First-principles data

Within r2SCAN meta-GGA, cleavage on the (110) plane of SrF2 (Fm-3m) (fluorite-type structure, cut between atomic planes 2.05 Å apart, with Sr and F outermost on both sides) (remark: on a k-mesh that may miss the band edges) is found to have a theoretical bandgap at a rigid opening displacement of 1.05 Å of 6.59 eV, a theoretical bandgap at a rigid opening displacement of 1.4 Å of 6.26 eV, a theoretical bandgap at a rigid opening displacement of 1.9 Å of 5.89 eV, a theoretical bandgap at a rigid opening displacement of 2.6 Å of 5.62 eV and a theoretical bandgap at a rigid opening displacement of 3.6 Å of 5.54 eV.

Within r2SCAN meta-GGA, GaAs (F-43m) (in shear on (111) along [1-10], other stresses relaxed) (remark: on a k-mesh that may miss the band edges) is found to have a theoretical band gap at 17.5% shear strain of 0.10 eV, a theoretical band gap at 21% shear strain of 0.00 eV, a theoretical band gap at 24.5% shear strain of 0.00 eV, a theoretical band gap at 28% shear strain of 0.00 eV, a theoretical band gap at 31.5% shear strain of 0.00 eV and a theoretical band gap at 35% shear strain of 0.00 eV.

GaN (F-43m) (in tension along [100], other stresses relaxed) was studied in r2SCAN meta-GGA (remark: on a k-mesh that may miss the band edges), where its theoretical bandgap under a tensile strain of 0% equals 2.13 eV, its theoretical bandgap under a tensile strain of 1% equals 2.08 eV, its theoretical bandgap under a tensile strain of 2.5% equals 2.02 eV, its theoretical bandgap under a tensile strain of 5% equals 1.89 eV, its theoretical bandgap under a tensile strain of 7.5% equals 1.74 eV and its theoretical bandgap under a tensile strain of 10% equals 1.57 eV.

Within r2SCAN meta-GGA, mode I cleavage on (111) in AlP (F-43m) (cut between atomic planes 2.37 Å apart, with Al outermost on one side and P on the other) (remark: may depend on the slab's thickness; on a k-mesh that may miss the band edges) is found to have a theoretical bandgap after rigid cleavage with the two halves far apart of 0.00 eV.